r2SCAN+rVV10 gives aniline adsorbed on Cl-terminated monoclinic HfO$_2$($\bar{1}$11) (2.3 terminal and 6.9 bridging Cl nm⁻²) (1.31 nm² cell) (remark: includes the strain of a crowded layer) a shortest nitrogen–hafnium distance, from the molecule to the surface of 3.46 Å and a q$_{Bader}$ of the adsorbed molecule of 0.07 e.